[B2GP-PLYP-D3(BJ)//ωB97X-D3(BJ)] reaction ZrF₃Cl(g) + e⁻ → ZrF₂Cl(g) + F⁻(g) (remark: not checked against measurements): thermodynamic threshold (T = 0 K) = 3.28 eV
[HSE06] near-interface Ge dangling bond with two Si and one Ge back-bonds at SiO₂ on strain-relaxed Si₀.₂₅Ge₀.₇₅(001), at a depth of 0.9 Å in the Si₀.₂₅Ge₀.₇₅ from interface 1 (remark: one site in one model): net spin moment, q = 0 = 1 μ_B, minimum bond length at the Ge atom (Ge–Si bond), charge state 0 = 2.409 angstrom, IAO charge of the Ge atom, charge state 0 = -0.12 e, maximum on-site spin moment from Hirshfeld partitioning, on Ge, charge state 0 = 0.60 μ_B
[r2SCAN+rVV10 on rescaled rev-vdW-DF2 geometries] As-substituted Cu(110) (one host atom replaced in the top layer) (remark: the same calculation in rev-vdW-DF2 missed its lab check on pure metals): ΔE_sub (As from AsH₃(g) − 3/2 H₂(g), Cu to Cu(s)) = -1.89 eV, energy of segregation from the corresponding site 3.7 Å deep to this site (negative if favorable) = -1.58 eV
[HSE06 on r2SCAN+rVV10 geometries] antipolar HfO₂ (orthorhombic, Pbca, No. 61) with site occupancies of 6.25% Al (cation) and 3.12% F (anion), no applied stress, one SQS realization with cell contents Hf₃₀Al₂O₆₂F₂ (remark: not checked against measurements): calculated band gap (counting any defect levels) = 5.88 eV
[PBE0-D3(BJ)//ωB97X-D3(BJ)] reaction TaCl₄I(g) + e⁻ → TaCl₄(g) + I⁻(g) (remark: not checked against measurements): thermodynamic threshold (T = 0 K) = -0.75 eV
[CCSD(T)//ωB97X-D3(BJ)] the gas-phase insertion TiCl4 + SiCl2 → Ti(SiCl3)Cl3 (remark: the same calculation in ωB97M-V missed its lab check on transition metals' reaction enthalpies): H(products) − H(reactants) at 298 K = -76.0 kJ/mol
[HSE06-D3(BJ)//r2SCAN+rVV10] non-crystalline SiO₂ with 4.1 surface OH groups per square nanometer, reaction MoF6 → MoF5* + F* at a full inhibitor layer of bis(dimethylamino)dimethylsilane (bound by SiMe2(NMe2)2 + H* → SiC4H12N* + C2H7N; 2.1 per nm²), slab cell with a surface area of 1.45 nm² (remark: not checked against measurements; a product has no bond to the surface, and might desorb; one patch of a glass that a learned potential made; the slab has a lower form): reaction energy from the separated reactants to the adsorbed products = -0.81 eV
[PBEsol + Boltzmann transport with a constant mean free path] LiAg [I41/amd], r2SCAN structure (remark: not checked against measurements; the lattice has imaginary phonons at 295 K in one or more functionals): three-axis average of the transverse orbital MR at a field-mean free path product of 100 T nm = 0.90 %, three-axis average of the transverse orbital MR at a field-mean free path product of 1000 T nm = 25 %, orbital contribution to the longitudinal magnetoresistance at Bλ = 100 T nm, averaged over x, y and z = 0.48 %, orbital contribution to the longitudinal magnetoresistance at Bλ = 1000 T nm, averaged over x, y and z = 16 %
[HISS] V_O + 2 H near the a-Al₂O₃/a-InGaZnO₄ interface, 1.4 angstroms inside the Al₂O₃ (amorphous) from interface 2 (remark: one site in one model; one charge is only metastable; the same calculation in HSE06 missed its lab check): ε(+2/0) − E_VBM, a-InGaZnO₄ = 4.53 eV
[r2SCAN+rVV10//rev-vdW-DF2] reaction Ru(CH2CHCHCH2)(CO)3(g) + 11/2 O2(g) → Ru(s) + 7 CO2(g) + 3 H2(g) (remark: this method missed its lab check, putting depositions too far uphill): electronic energy of reaction = -22.58 eV, free energy change of the reaction at 200 °C, 1 bar of each gas = -24.59 eV, free energy change of the reaction at 300 °C, 1 bar of each gas = -24.94 eV, free energy change of the reaction at 400 °C, 1 bar of each gas = -25.29 eV
[HSE06] C [Fd-3m], pair made of a native C interstitial and a native C interstitial, charge +1, spin 1/2, about C2h symmetry, nucleus: C with 4 C at 1.51 to 1.55 Å, 2.13 Å from the atom with the most spin, mean of 4 alike: ¹³C isotropic hyperfine parameter a_iso = 32.0 MHz, ¹³C anisotropic hyperfine parameter b (A∥ = a + 2b) = 4.13 MHz, spin density integrated over the atom's Voronoi cell = 0.030 electrons, s contribution to the site's PAW-sphere spin magnetisation = 0.005 electrons, PAW-sphere p spin population of the atom = 0.019 electrons
[PBE0-D3(BJ)/SMD//B3LYP-D4] breaking of the Si-O bond in a cluster model of SiO₂, Si(OH)₂F-OSi(OH)₃, on reaction with OH⁻ in the aqueous phase, 6 added explicit waters, c(etchant) = 1 mol/L, along the associative path (remark: this method missed its lab check; the change with temperature is unreliable): log10(k_Eyring/s⁻¹) per bond at 80 °C with 1 mol/L etchant = 5.5